Calculated properties

crystal & system & theory & remark & result \\
\hline
β-Si3N4(0001) with 6.0 NH2 and 6.0 NH per nm² & band of the wag of NH2 bonded to Hf and Si (mixed with the twist of NH2 bonded to Hf and Si; the higher in wavenumber of 2 such; one mode per cell) at the reacting site after the step N-HfCl3* + NH3 → N-HfCl2(NH2)* + HCl (earlier: HfCl4 binds at N-H and loses Cl as HCl), 1.5 nm² cell & rev-vdW-DF2 & such values missed their lab check in r2SCAN+rVV10; the product may have lower forms & band position (harmonic approximation) 996 1/cm \\
I atom transfer from adsorbed SiClI$_3$ to the Si-terminated CoSi$_2$(111) surface, leaving SiClI$_2$* & - & RPBE//rev-vdW-DF2 & not checked against measurements & reaction energy at infinite separation of the adsorbed species -1.01 eV \\
Σ43 (335)[1-10] symmetric tilt grain boundary in CsCl-type IrAl & - & PBEsol+SOC + Landauer transport & the same calculation in r2SCAN missed its lab check on pure metals' clean boundaries; may not be converged & resistance–area product (RA) 4.47 fΩ m²; mean electron reflection probability 57.8 %; G/A (Landauer) 0.1294 ×10¹⁵ S/m² \\
methylated amorphous SiO$_2$ with 2.8 Si-CH$_3$/nm² and 1.4 OH/nm² (model of SiOCH) & tricarbonyl(trimethylenemethane)ruthenium adsorbed on a full inhibitor layer of pivalic acid (bound by tBuCOOH + OH* → C5H9O2* + H2O; 0.7 per nm²), 1.45 nm² supercell & r2SCAN+rVV10 & one patch of a glass that a learned potential made; the slab may have a lower form & shortest adsorbate–surface H–Si distance (H of the adsorbate, Si of the surface) 2.95 Å; elevation of the precursor's Ru above the highest non-hydrogen atom of the undisturbed layer 0.1 Å; q$_{Bader}$ of the adsorbed molecule -0.01 e \\